Computed values

LiAgHg2CdTe4 in P-42m, start: r²SCAN by G0W0's levels and their symmetry (from r²SCAN, with HSE06's spin-orbit coupling) → energy margin of the topological classification (G0W0) 0.26 eV, signed inversion gap at the G0W0 level (negative when bands are inverted) 0.26 eV
lead bismuth telluride PbBi2Te4 in R-3m, start: HSE06 by G0W0 from HSE06 with spin-orbit coupling → energy margin of the topological classification (G0W0) 0.29 eV, signed inversion gap at the G0W0 level (negative when bands are inverted) -0.44 eV
lithium aluminum niobium nitride LiAl2NbN4 in P2/m, start: r²SCAN by G0W0's levels and their symmetry (from r²SCAN, with HSE06's spin-orbit coupling) → energy margin of the topological classification (G0W0) 0.10 eV, signed inversion gap at the G0W0 level (negative when bands are inverted) 0.10 eV